* Lu6Sc5SiO17N (Cm): r2SCAN0 atomic volume 12.4 Å3/atom
* CuBiS2 (P3m1): r²SCAN net spin moment 0.00 Bohr magnetons per atom
* Pt3Ru4 (I4/mmm), (001) slab: r²SCAN specific surface energy 1.77 J/m2
* VTiO4 (C2/m): r2SCAN+U+rVV10 bulk modulus K 182 GPa
* CsIr4Al3Sb (P4/nmm), (001) surface: r2SCAN+rVV10 E_vac − E_F 1.92 eV
* CsGe4BSe10 (I-4): r2SCAN+rVV10 bulk modulus K 17 GPa
* WScO4 (Cmmm): r2SCAN+U maximum local magnetic moment 0.45 μB, saturation magnetic polarisation J_s 0.00 T, magnetic energy difference ΔE = E_other − E_FM (lowest-energy other order) -2 meV per magnetic atom
* ZnFe2As2O10H2 (P2_1/c): r2SCAN+U volume increase of the Li-filled structure relative to the unfilled host 9.9 %, average open-circuit voltage (OCV) for Li insertion 2.44 V, E_hull of the Li-filled phase (that phase excluded from the hull) 78 meV per atom, number of Li atoms inserted per formula unit 2, avg. E_bind per interstitial Li atom 2.44 eV